{"formula": "Nb1 O4 Ru1", "sg": "Pmn2_1", "case": "2 + 2 superlattice", "xc": "DFT (r2SCAN)", "crystallographic density Dx [g cm⁻³]": 6.322, "average nearest-neighbor distance [angstrom]": 1.926, "length of lattice vector a [angstrom]": 3.095, "lattice parameter b [angstrom]": 9.420, "lattice constant c [angstrom]": 4.648, "mean nearest-neighbour (NN) distance of ruthenium for a coordination number of 6 [angstrom]": 2.026}
{"formula": "As1 Hf1 P1 Rh2", "sg": "P3m1", "case": "3 + 3 superlattice", "xc": "DFT (r2SCAN)", "crystallographic density Dx [g cm⁻³]": 9.980, "average nearest-neighbor distance [angstrom]": 2.426, "length of lattice vector a [angstrom]": 3.938, "lattice constant c [angstrom]": 18.22, "mean nearest-neighbour (NN) distance of phosphorus for a coordination number of 7 [angstrom]": 2.500, "mean nearest-neighbour (NN) distance of arsenic for a coordination number of 7 [angstrom]": 2.555}
{"formula": "Pt3 Rb2 S2 Se2", "sg": "Fmm2", "case": "1 + 1 superlattice", "xc": "DFT (r2SCAN)", "crystallographic density Dx [g cm⁻³]": 6.795, "average nearest-neighbor distance [angstrom]": 2.666, "length of lattice vector a [angstrom]": 6.496, "lattice parameter b [angstrom]": 11.12, "lattice constant c [angstrom]": 13.24, "mean nearest-neighbour (NN) distance of sulfur for a coordination number of 3 [angstrom]": 2.358}
{"formula": "N2 Nb1 Ta1", "sg": "Pmma", "case": "3 + 3 superlattice", "xc": "DFT (r2SCAN)", "crystallographic density Dx [g cm⁻³]": 11.79, "average nearest-neighbor distance [angstrom]": 2.199, "length of lattice vector a [angstrom]": 5.607, "lattice parameter b [angstrom]": 8.878, "lattice constant c [angstrom]": 5.125, "mean nearest-neighbour (NN) distance of niobium for a coordination number of 6 [angstrom]": 2.217}
{"formula": "Bi1 Ca2 Cu2 Sb1", "sg": "P-4m2", "case": "1 + 1 superlattice", "xc": "DFT (r2SCAN)", "crystallographic density Dx [g cm⁻³]": 6.301, "average nearest-neighbor distance [angstrom]": 2.834, "length of lattice vector a [angstrom]": 4.645, "lattice constant c [angstrom]": 6.570, "mean nearest-neighbour (NN) distance of bismuth for a coordination number of 4 [angstrom]": 2.879, "mean nearest-neighbour (NN) distance of antimony for a coordination number of 4 [angstrom]": 2.811}
{"formula": "BaSrAg4Al2", "sg": "Amm2", "case": "1 + 1 superlattice", "xc": "DFT (r2SCAN)", "crystallographic density Dx [g cm⁻³]": 5.867, "average nearest-neighbor distance [angstrom]": 2.820, "length of lattice vector a [angstrom]": 7.546, "lattice parameter b [angstrom]": 4.419, "lattice constant c [angstrom]": 12.06, "mean nearest-neighbour (NN) distance of barium for a coordination number of 19 [angstrom]": 3.811}
{"formula": "BaSrCd2Bi2H2", "sg": "P4mm", "case": "1 + 1 superlattice", "xc": "DFT (r2SCAN)", "crystallographic density Dx [g cm⁻³]": 7.099, "average nearest-neighbor distance [angstrom]": 2.817, "length of lattice vector a [angstrom]": 4.664, "lattice constant c [angstrom]": 9.352, "mean nearest-neighbour (NN) distance of barium for a coordination number of 4 [angstrom]": 2.698, "mean nearest-neighbour (NN) distance of strontium for a coordination number of 4 [angstrom]": 2.591}
{"formula": "Fe1 Mn1 Ni4 Pt2", "sg": "P-4m2", "case": "2 + 2 superlattice", "xc": "DFT (r2SCAN)", "crystallographic density Dx [g cm⁻³]": 12.25, "average nearest-neighbor distance [angstrom]": 2.586, "length of lattice vector a [angstrom]": 3.690, "lattice constant c [angstrom]": 14.65, "mean nearest-neighbour (NN) distance of iron for a coordination number of 12 [angstrom]": 2.589, "mean nearest-neighbour (NN) distance of manganese for a coordination number of 12 [angstrom]": 2.617}